amorphous indium gallium zinc oxide with an atomic ratio of In:Ga:Zn = 3:1:2, O atom (bonded to 1 In and 3 Zn; 3.33 Å from the defect) at interstitial H (charge +1; as a hydroxyl; nearest metals Zn at 2.2 Å, Ga at 2.5 Å, Ga at 2.8 Å, Zn at 2.8 Å and In at 3.0 Å) by LAK on r²SCAN geometries (remark: such values missed their lab check; a learned potential made the glass) -> ¹⁷O quadrupolar coupling constant C_Q -1.98 MHz
gas-phase dissociative electron attachment e⁻ + CH2FCH=CH2 → CH2FCCH2⁻ (as loosely held pieces) + H, parent molecule: 3-fluoropropene by r²SCAN-D4//ωB97X-D3(BJ) (remark: not checked against measurements) -> reaction threshold energy from thermochemistry at 0 K 2.34 eV
interstitial O in amorphous In-Zn oxide (In:Zn = 2:1), at a site where it rests at charge 0 as a peroxide ion, with O bonded to Zn at 2.03 Å, In at 2.18 Å, Zn at 2.44 Å, and O bonded to Zn at 2.09 Å, In at 2.28 Å, In at 2.56 Å by HISS (remark: a learned potential made the glass; not checked against measurements, and a related check on crystals missed; a single hole may be bound too weakly; one site in one model) -> effective correlation energy U_eff -0.94 eV
Hf0.5Zr0.5O2 with the monoclinic P21/c structure and 6.25% cationic substitution by Si, in-plane cell vectors of the polar phase's (001) plane scaled by -2% biaxial strain, own orientation of lowest energy, one special quasi-random Hf15Zr15Si2O64 cell by DFT-PBEsol (remark: not checked against measurements; the monoclinic phase is strongly distorted) -> film energy relative to the polar orthorhombic phase (Pca2_1) film -37.4 meV per formula unit
As in place of one Ta atom 0.8 Å below the Si-terminated TaSi2(10-12) surface, As relaxes off the site by BEEF-vdW on rescaled rev-vdW-DF2 geometries (remark: the same calculation in rev-vdW-DF2 missed its lab check on pure metals; reference state: metastable, as a structure with a displaced host atom lies lower) -> segregation energy E_seg with respect to the same type of site at a depth of 4.2 Å (negative if this site is favoured) -2.92 eV
the aqueous oxidation of the Si-B bond of Si(OH)3-BH3⁻ (a cluster model of boron-doped silicon) by H2O2, 3 further explicit waters, etchant at 1 mol/L, one-step oxidation by LC-ωPBE-D3(BJ)/SMD//B3LYP-D4 (remark: this method missed its lab check; B3LYP-D4 and ωB97M-V disagree, so the saddle may be misplaced) -> ΔG‡(25 °C, largest rise from reactants or any earlier minimum) 170.5 kJ mol⁻¹, per-bond log10 TST rate (rate in s⁻¹) for 1 M etchant at T = 25 °C -17.1
the aqueous cleavage of the Si-Si bond of SiHF2-SiH3 (a cluster model of silicon) by OH⁻, 3 further explicit waters, etchant at 1 mol/L, associative path by ωB97M-V/SMD//B3LYP-D4 (remark: this method missed its lab check) -> ΔG‡(25 °C, largest rise from reactants or any earlier minimum) 46.4 kJ mol⁻¹, per-bond log10 TST rate (rate in s⁻¹) for 1 M etchant at T = 25 °C 4.7
tetragonal (P42/nmc) Hf0.5Zr0.5O2 with Ca on 3.12% of the cation sites and compensating vacancies on 1.56% of the O sites, clamped to the polar phase's (111) plane at +1% biaxial strain, in its own lowest orientation, one quasi-random Zr16Hf15CaO63 cell by DFT (LDA) (remark: the same calculation in r2SCAN+rVV10 missed its lab check) -> mean strain-clamped static permittivity, electronic plus ionic 47.1, static κ normal to the film at fixed strain, fourfold axis about 55° off the film normal 35.4, lowest principal static dielectric constant at constant strain 20.7, ε_2^S (static, ε_1^S ≤ ε_2^S ≤ ε_3^S, principal values) 46.8, highest principal static relative permittivity at constant strain 73.8